4H-SiC(0001), with one OH on each top Si atom, reaction O-H* + AlMe3 → O-AlMe2* + CH4 (first ligand exchange), 0.98 nm² cell; HSE06-D3(BJ)//r²SCAN+rVV10 (remark: r2SCAN+rVV10 missed its lab check on barriers; a lower path may exist; on the hexagonally stacked one of this polytype's two terraces); activation barrier (from the adsorbed state) 0.55 eV; transition-state energy (relative to the separated reactants) -0.26 eV; reverse barrier (from the adsorbed products) 2.28 eV; overall barrier (largest rise from any state to a later one, desorption included) 0.55 eV